(-111)-oriented HfF4 surface, reaction HfCl* + F* + HCl(g) → HfCl2* + HF(g) at a top Hf atom (originally bonded to 6 F), cell area 1.78 nm² by rev-vdW-DF2//r2SCAN+rVV10 (remark: not checked against measurements) => reaction energy of the ligand's uptake 0.23 eV
(111)-oriented bixbyite In2O3 with a clean surface, reaction InCl3(CO)* + CO(g) → InCl3(CO)2* at a top In atom (originally bonded to 5 O), cell area 1.78 nm² by ωB97M-V//r2SCAN+rVV10 (remark: not checked against measurements; a state may be metastable) => reaction energy of the ligand's uptake -0.32 eV